gas-phase ion-pair process e⁻ + Al(CF3)2 → Al(CF3)⁺ + CF3⁻ + e⁻ / B2GP-PLYP-D3(BJ)//ωB97X-D3(BJ) (remark: not checked against measurements) / thermodynamic threshold energy at 0 K: 8.55 eV
dissociative (e,2e) reaction of gas-phase CF2Cl2 leading to neutral CF2Cl and the Cl⁺ ion / ωB97M-V//ωB97X-D3(BJ) / thermodynamic threshold energy at 0 K: 16.50 eV
gas-phase dissociative ionization e⁻ + ZrCl3(NEtMe) → ZrCl2(NEtMe)⁺ (rearranged) + Cl + 2 e⁻ / ωB97M-V//ωB97X-D3(BJ) (remark: not checked against measurements) / thermodynamic threshold energy at 0 K: 11.62 eV
gas-phase dissociative ionization e⁻ + BCl3(py) → BCl3⁺ + pyridine + 2 e⁻, py: pyridine / ωB97M-V//ωB97X-D3(BJ) (remark: not checked against measurements) / thermodynamic threshold energy at 0 K: 12.54 eV
the gas-phase dissociative electron attachment e⁻ + HNEtMe → NEtMe⁻ + H, parent molecule: ethylmethylamine / CCSD(T)//ωB97X-D3(BJ) (remark: not checked against measurements) / thermodynamic threshold energy at 0 K: 3.33 eV
the gas-phase dissociative ionization e⁻ + SiClBrI2 → SiClI2⁺ + Br + 2 e⁻ / CCSD(T)//ωB97X-D3(BJ) (remark: not checked against measurements) / thermodynamic threshold energy at 0 K: 11.02 eV
the gas-phase ion-pair formation e⁻ + [InBr3]2 → InBr3⁺ + InBr3⁻ + e⁻ / PBE0-D3(BJ)//ωB97X-D3(BJ) (remark: not checked against measurements) / thermodynamic threshold energy at 0 K: 8.75 eV
gas-phase dissociative ionization e⁻ + AuCl(CNMe) → AuCl + CNMe⁺ + 2 e⁻, CNMe: methyl isocyanide / r2SCAN-D4//ωB97X-D3(BJ) (remark: not checked against measurements) / thermodynamic threshold energy at 0 K: 14.21 eV